At the PBEsol on HSE06 geometries level, Ga incorporated on the Si sublattice (Ga_{Si}) in 3C-silicon carbide (3C polytype, charge 0, spin 1/2, about C3v symmetry, nucleus: C with 3 Si at 1.85 to 1.87 Å and 1 Ga at 1.98 Å, 3.29 Å from the atom with the most spin, mean of 3 alike) shows a carbon-13 contact hyperfine coupling of 1.62 MHz, a b(¹³C) (where A∥ = a + 2b) of 4.13 MHz and a Voronoi atomic spin population ρ of 0.038 electrons.
According to r²SCAN, Zn at the Ir/TaN coincidence phase boundary, (111) plane of Ir against the Ta-terminated (0001) plane of WC-type TaN (area per solute 1.02 nm², supercell with 16:13 surface cells, rotation angle 13.9°, in-plane strains in TaN of 2.7% and 2.7%) (remark: not checked against measurements; an idealized interface, with no sites tried inside the TaN; the host has moments that may be an artifact; the conductor would break within itself first) has a surface segregation energy, substitutional solute in bulk Ir to the TaN fracture surface, negative if bound of -0.55 eV.
At the rev-vdW-DF2 level, an ordered monolayer of the phosphonic acid C11H23O3P (R-PO(OH)2 → RPO3H* + ½ H2, R = undec-10-enyl) on pristine Ag(111) (coverage 4.63 molecules nm⁻², 1 per surface cell) (remark: this kind of calculation missed its lab check; such changes were mostly too negative) shows a work function difference (coated minus uncoated) of -0.43 eV.
According to r²SCAN, Zr interstitial in a-W₂C (initial guess: largest voids, structure relaxed, mean across sites) (remark: this method missed its lab check; a learned potential made the glass; a lower path may be missing; other atoms move most in some hops; single hops understate the barrier to diffusion) has a min E_m (single hop) of 2.98 eV.
At the HSE level, a regular Ge-Ge bond near the interface of nitrided GeO2 on Ge(001) (0.1 Å into the amorphous GeO2 from interface 2, at a site bonded to 3 Ge + 1 O, Fermi level at the VBM of Ge) (remark: one site in one model; not converged with the cell's size; not checked against measurements) shows an E_f(-1) vs. as-built neutral site of 2.02 eV.
At the optB88-vdW//rev-vdW-DF2 level, RuH2(PF3)4 adsorbed on Al-terminated RuAl(100) precovered with 2.5 CH3 per nm² (1.61 nm² cell) (remark: the same calculation in rev-vdW-DF2 missed its lab check on clean surfaces; an adsorbed state may be short-lived) shows a surface binding energy of the adsorbate, E_b (negative if bound) of -1.04 eV.
At the harmonic transition-state theory on RPBE//rev-vdW-DF2 level, the reaction Si3H8* → SiH3SiHSiH3* + H* on Ru/Si-terminated CsCl-type RuSi(110) precovered with 3.1 PF3 per nm² (0.97 nm² cell) (remark: an adsorbate has partly split; it may split as it lands) shows a log10 of the rate constant of the forward reaction in s⁻¹ at 200 °C of 8.6, a log10 of the rate constant of the forward reaction in s⁻¹ at 300 °C of 9.3 and a log10 of the rate constant of the forward reaction in s⁻¹ at 400 °C of 9.9.
According to HSE, Pt on In's site in zinc-blende InP (F-43m) (in its lowest form at each charge) (remark: the spin is unsure) has a P_min (q = -1, E_F at VBM), lowest principal value of the elastic dipole tensor P_ij (P > 0 for expansion) of -8.4 eV, an elastic dipole P_mid (intermediate eigenvalue, positive for outward expansion of the crystal), charge -1, E_F = VBM of -8.0 eV and a largest elastic dipole eigenvalue at charge -1, Fermi energy at the valence-band maximum (positive if the lattice expands) of -1.8 eV.
According to r²SCAN, fluorine substituting for oxygen in amorphous indium gallium zinc oxide (In:Ga:Zn = 1:3:2) (remark: a learned potential made the glass; not checked against measurements; the sites that gave a value needn't be typical) has a standard deviation across sites of the reaction energy ΔE for V_O (q = 0) + ½F₂ → filled vacancy (q = +1) at E_F = E_CBM of 0.35 eV.
According to HSE, Li on Ga's site in β-Ga2O3 (C2/m) (charge -1, spin 1/2, on the Ga site with 4 O at a mean 1.84 Å, about Cs symmetry, nucleus: Ga with 6 O at 1.93 to 2.12 Å, 4.7 Å from the atom with the most spin, mean of 2 alike) (remark: the isotropic part lacks core polarization) has a gallium-69 hyperfine parameter along the principal axis of weakest coupling of -2.36 MHz, a ⁶⁹Ga principal hyperfine coupling constant (second largest in magnitude) of -3.30 MHz and a largest-magnitude principal value of the ⁶⁹Ga hyperfine tensor of -3.38 MHz.
According to rev-vdW-DF2//r2SCAN+rVV10, the reaction WF6 → WF5* + F* (dissociative adsorption) on Al(111) clean surface (cell cross-section 1.10 nm² parallel to the surface) (remark: not checked against measurements) has an E_ads before reaction (negative = bound) of -1.23 eV and an energy of reaction, from isolated reactants to product of -1.48 eV.
At the PBEsol with a finer k-mesh on r2SCAN+rVV10 geometries level, (0001)-oriented wurtzite Al₀.₆₇Sc₀.₃₃N between short-circuited titanium-terminated TiN(111) electrodes (8 cation planes thick, ordered alloy with zigzag chains of the rarer cation, rock-salt TiN strained to fit the film, abrupt single-domain model, with Nb in place of the metal of the electrode's first plane at its top interface, at the top electrode) (remark: the same calculation in r2SCAN+rVV10 missed its lab check; the electrode is strained by up to 5.6%; includes any change in the interface's bonding) shows a change in electron barrier height on polarisation reversal (pointing away from the electrode minus towards it) of -0.85 eV.
According to r2SCAN with semicore states, an O atom (bonded to 4 In at 2.03 to 2.32 Å) in amorphous In-Zn oxide (In:Zn = 1:1) (defect-free, quenched sample 6) (remark: such values missed their lab check; a learned potential made the glass) has a C_Q (e²qQ/h) of ¹⁷O of -4.48 MHz.
According to r2SCAN on HSE06 geometries, Be incorporated on the Al sublattice neighboring Ge incorporated on the Al sublattice (Be_{Al}–Ge_{Al}) in wurtzite aluminum nitride (charge +1, spin 1/2, about C1 symmetry, nucleus: N with 3 Al at 1.88 to 1.89 Å, with the most spin) has a ¹⁴N quadrupole coupling constant e²qQ/h of 5.40 MHz and a Voronoi atomic spin population ρ of 0.725 electrons.
According to DD-PBE0 on r2SCAN geometries, Ru interstitial in a-CaMgSi₂O₆ (net charge +4, Fermi energy at midgap, cell average over ground-state sites) (remark: not checked against measurements; a learned potential made the glass) has a solution energy referenced to the isolated Ru atom of -0.83 eV.
According to r²SCAN, cation–anion codoped Pca2₁ ZrO₂ (Al on 6.25% of cation sites, Cl on 3.12% of anion sites) (fully relaxed, one Zr₃₀Al₂O₆₂Cl₂ special quasirandom structure (SQS), single-domain, x_1 along the long axis and x_3 along P, with P referenced to fluorite) (remark: not checked against measurements) has a piezoelectric coefficient e33 of -1.86 C/m², a piezoelectric coefficient e31 of -2.92 C/m², a piezoelectric coefficient e32 of -2.36 C/m², a piezoelectric coefficient e15 of -0.49 C/m² and a piezoelectric coefficient e24 of 0.51 C/m².
At the ωB97M-V//ωB97X-D3(BJ) level, a gas-phase ScBr₃ + SiF₂ → Sc(SiBrF₂)Br₂ insertion intermediate (2S+1 = 1, both reactant-side and product-side bonds present) (remark: not checked against measurements) shows an enthalpy at 298 K with respect to the infinitely separated reactants of -97.9 kJ mol⁻¹.
According to ωB97M-V/SMD//B3LYP-D4 with no outer waters, NiCl₄(H₂O)₂⁻ (aq) (octahedral coordination, spin doublet) has a HOMO eigenvalue of -9.240 eV, a LUMO energy (may be a diffuse state) of -3.019 eV, a continuum solvation free energy ΔG_solv of -239.8 kJ mol⁻¹ and a dipole moment (origin at the center of mass) of 2.85 D.
According to r2SCAN-D4//ωB97X-D3(BJ), the gas-phase ion-pair formation e⁻ + BH(iPr)2 → BH(iPr)⁺ (rearranged) + iPr⁻ + e⁻ (remark: not checked against measurements) has a thermodynamic threshold (T = 0 K) of 10.83 eV.
According to RPBE + transition-state theory with a kT/h prefactor, a non-defective Si-O bond near the SiO₂-on-GaN interface (polar faces) (1.3 Å into the amorphous SiO2 from interface 1, the Ga face, (0001), of GaN against SiO2, total charge 0, reaction: Si-O + NH3 → Si-NH2 + H-O) (remark: one path at one site in one model; not checked against measurements) has a log10 of the ZPE-corrected forward rate constant in s⁻¹ at 125 °C of -26.5, a log10 of the ZPE-corrected forward rate constant in s⁻¹ at 400 °C of -10.2, a log10 k_r (s⁻¹, ZPE-corrected, T = 125 °C) of -23.1 and a log10 k_r (s⁻¹, ZPE-corrected, T = 400 °C) of -8.1.
At the r²SCAN level, an O atom (bonded to 1 In and 3 Ga; 2.38 Å from the defect) at an O vacancy holding two H (charge 0; as two H on metals; the missing O was bonded to 1 In and 2 Ga; nearest metals Ga at 2.0 Å, Ga at 2.2 Å, In at 2.3 Å, Ga at 2.8 Å and Ga at 3.5 Å) in amorphous ternary oxide containing indium and gallium in a mole ratio of 1 to 2 (remark: such values missed their lab check; a learned potential made the glass) shows a C_Q (e²qQ/h) of ¹⁷O of 1.96 MHz and a η_Q of 0.80.
According to PBEsol on rescaled r2SCAN geometries, an extra O atom in amorphous Ta39Al14N47 (in one cell, at the highest saddle of the easiest endless path, with nearby atoms Ta 2.01, Ta 2.04, Al 2.19 Å away, without zero-point energy) (remark: not checked against measurements; a most stable site has a host atom moved to another place, and a lower one may have been missed; an unconverged hop may be higher; for H in metallic glasses such barriers are mostly above the measured ones; a learned potential made the glass) has a diffusion barrier of 2.02 eV.
At the HSE level, W on Hf's site beside a vacancy of S in free-standing monolayer 1T-HfS2 (remark: such sites, shapes and spins missed their lab check) shows a M_tot (spin only, q = +2) of 2 μ_B, a W–S bond length to the nearest neighbor (q = +2) of 2.25 Å, a q_Bader(W), charge state +2 of 1.63 e, a M_tot (spin only, q = +1) of 3 μ_B, a W–S bond length to the nearest neighbor (q = +1) of 2.33 Å and a q_Bader(W), charge state +1 of 1.47 e.
According to rev-vdW-DF2, AlI₄ on aluminum-terminated D0₂₃-structured ZrAl₃(110) (remark: some starts fell apart, so it may be short-lived) has a net Bader charge of the adsorbate of -0.77 e, a ΔΦ_ads at an area of 1.47 nm² per adsorbate of 0.41 eV and a largest harmonic frequency of the adsorbed species of 365 cm⁻¹.